Compound; Space group; Case; Theory; Result
PtAs; P-3m1; -; SCAN; "density of electronic states g(E) within roughly 0.2 eV on either side of the Fermi level 0.345 states/eV per atom; ⟨v_F⟩ 9.422 10⁵ m/s"
TaHf₂MoCo₂; Fmm2; -; DFT-r2SCAN; "density of electronic states g(E) within roughly 0.2 eV on either side of the Fermi level 0.853 states/eV per atom; ħω_p (directional average) 2.632 eV; mean ρ_0 × λ over crystal directions 17.66 10⁻¹⁶ Ω m²"
TiRh₇; Fm3̄m; -; BLYP; density of electronic states g(E) within roughly 0.2 eV on either side of the Fermi level 1.039 states/eV per atom
LuCuAl; P6₃mc; at the lattice parameters of LuCuSn; DFT-r2SCAN; "density of electronic states g(E) within roughly 0.2 eV on either side of the Fermi level 0.526 states/eV per atom; ħω_p (directional average) 5.488 eV; basal-plane Drude plasma energy ħω_p 4.609 eV; intraband plasma frequency ω_p (E ∥ c) 6.919 eV; mean ρ_0 × λ over crystal directions 11.62 10⁻¹⁶ Ω m²; in-plane ρ_0 × λ (⊥ c) 15.86 10⁻¹⁶ Ω m²"
SrRu₂GeAs; I4mm; biaxially strained by +1% in the (001) plane; DFT (LDA); "density of electronic states g(E) within roughly 0.2 eV on either side of the Fermi level 0.471 states/eV per atom; total energy per atom referenced to zero strain 2.752 meV/atom; average in-plane stress (σ_xx + σ_yy)/2 (tensile > 0) 2.450 GPa"
MoPtNi2; I4/mmm; -; HSE12s; "density of electronic states g(E) within roughly 0.2 eV on either side of the Fermi level 0.554 states/eV per atom; ⟨v_F⟩ 4.966 10⁵ m/s"
TaVPt₆; Cmmm; biaxially strained by +2.4% in the (001) plane; r2SCAN+D3(BJ); "density of electronic states g(E) within roughly 0.2 eV on either side of the Fermi level 0.573 states/eV per atom; spin polarisation of the electronic states near the Fermi level 29.65 %; largest atomic spin magnetic moment 1.558 μB; total energy per atom referenced to zero strain 27.63 meV/atom; average in-plane stress (σ_xx + σ_yy)/2 (tensile > 0) 11.79 GPa"
Y2SiAlC; P4/mmm; on the lattice of Y2GaAlC; TPSS; density of electronic states g(E) within roughly 0.2 eV on either side of the Fermi level 0.499 states/eV per atom
Sc₂AsS; P6₃/mmc; -; DFT (LDA); density of electronic states g(E) within roughly 0.2 eV on either side of the Fermi level 0.466 states/eV per atom
HfTiNbGa; P4mm; -; HLE17; "density of electronic states g(E) within roughly 0.2 eV on either side of the Fermi level 1.100 states/eV per atom; ⟨v_F⟩ 3.129 10⁵ m/s"
TiCu₂Al₃; P4/mmm; -; rSCAN; density of electronic states g(E) within roughly 0.2 eV on either side of the Fermi level 0.360 states/eV per atom
CaZnAl4; F-43m; on the lattice of CaMgAl4; WC; density of electronic states g(E) within roughly 0.2 eV on either side of the Fermi level 0.477 states/eV per atom